{"compound": "2L MoSe₂ (3R, AbA/BcB)", "system": "at -1% biaxial strain, sites lettered from the bottom, anions in capitals", "method": "rev-vdW-DF2", "remark": "not checked against measurements", "electrostatic potential difference (vacuum above minus vacuum below) [mV]": -50.8, "interlayer shear mode (SM) frequency for rigid layers [cm-1]": 17.6, "layer-breathing phonon frequency with the layers treated as rigid [cm-1]": 29.4, "valence band splitting at the K point (top two bands) [meV]": 55, "interlayer electrostatic potential difference (top minus bottom, averaged over each layer's atoms) [mV]": -47.9}